HSEsol run on rhombohedral PdIn32Sn8S31 [R3, No. 146] finished: calculated band gap = 2.39 eV
RPBE run on (110) tetragonal LiTb2Ni2 surface [P4/mbm, No. 127] finished: RPBE molecular adsorption energy of N2 = -1.10 eV
r2SCAN meta-GGA run on tetragonal HfZrSi2O8 [I-4m2, No. 119] finished: electronic dielectric permittivity ε_el (r2SCAN meta-GGA) = 3.79
r2SCAN meta-GGA run on orthorhombic Ba2TeO5 [Pnma, No. 62] finished: formation energy from the elements = -2.31 eV/atom